DFT results

Task: estimate the r2SCAN+rVV10 result for P63/mmc molybdenum ditelluride (0001)/R-3 ZnPdF6 (0001).
Answer: W_sep 0.72 J m⁻², smallest cross-interface atomic separation 1.92 Å and interface dipole -3.50 eV

Q: What does r2SCAN+rVV10 give for P-4m2 Ga2AsP(100) [zincblende (110)] on Fd-3m MgAl2O4(110)?
A: The W_sep is 1.18 J m⁻², the smallest cross-interface atomic separation is 1.93 Å and the interface dipole is 1.32 eV.

Q: What does r2SCAN+rVV10 give for Pm-3m TmIn3 (100)/Fm-3m lanthanum monosulfide (100)?
A: The W_sep is 1.33 J m⁻², the smallest cross-interface atomic separation is 3.30 Å and the work function difference (TmIn3 minus LaS) is 2.29 eV.

Task: estimate the r2SCAN+rVV10 result for I-42d MgGeP2(101) on F-43m AlAs(110).
Answer: W_sep 0.90 J m⁻², smallest cross-interface atomic separation 2.36 Å and interface dipole -0.57 eV